Calculated properties

Formula; Symmetry; System; Theory; B vibrational energy ħω (lowest of three modes, frozen host lattice) [meV]; B vibrational energy ħω (middle of three modes, frozen host lattice) [meV]; Energy of the highest of the three local vibrational modes of B in a frozen host lattice [meV]
RhSi; No. 62; interstitial B atom, most stable site, B next to 4 Si and 5 Rh; r2SCAN; 44; 65; 73
TiSi; Pnma; B trapped at a vacancy of Si, B next to 2 Si and 7 Ti; r2SCAN; 48; 48; 55
Ti₂AlC; No. 194; B bound to the C vacancy, B next to 6 Ti; r2SCAN; 71; 83; 83
W; No. 229; interstitial B atom, most stable site, B next to 6 W; r2SCAN; 77; 77; 129
TiAl₃; No. 139; B bound to the Ti vacancy, B next to 5 Al and 3 Ti, host Al displaced off the lattice sites; r2SCAN; 14; 32; 78
Co; No. 194; interstitial B atom, ferromagnetic, most stable site, B next to 6 Co; RPBE; 80; 80; 84